Calculated properties

1. Cu<sub>6</sub>PtTe<sub>6</sub> (copper platinum telluride) in P-31m: r2SCAN+rVV10 ρ 7.95 g/cm3, E<sub>compound</sub> − E<sub>competing</sub> phases 109 meV/atom, cohesive energy 3.58 eV/atom, electronic DOS g(E<sub>F</sub>) 0.42 per eV per atom